DFT results

YPtZn3 intermetallic (space group Cmcm) by r2SCAN meta-GGA -> maximum ρλ over the transport axes 13.0 ×10⁻¹⁶ Ω m²
TaV6Mo2 intermetallic (space group C2/m) by r2SCAN meta-GGA -> maximum ρλ over the transport axes 10.8 ×10⁻¹⁶ Ω m², spin polarization of the current 8 %